Computed values

Within DFT (LDA), Li2ZnBr2Cl2 (space group Cmm2) is found to have a static dielectric constant κ of 5.0.
Within rVV10, ZrTaSnS6 (space group P3m1) is found to have an elastic modulus C33 of 43.48 GPa, an elastic modulus C44 of 10.87 GPa and a Hill-averaged Poisson ratio of 0.249.
Rb2LiYBr6 (space group Fm-3m) (cell parameters taken from Rb2LiYCl6) was studied in hybrid DFT (HSE06), where its calculated E_gap equals 5.18 eV.
Within DFT (LDA), Pt2Se3Te (space group P3m1) (ε_[1-100] = -2%, uniaxial) is found to have a calculated E_gap of 0.00 eV.